Simulation summary

crystal  space group  case  method  ΔH_f (E_F = E_VBM + E_g/2) [eV]
Ba2NdSbO6  R-3  N_O defect, in the growth that favours it most  r2SCAN with HSE06 band edges  2.40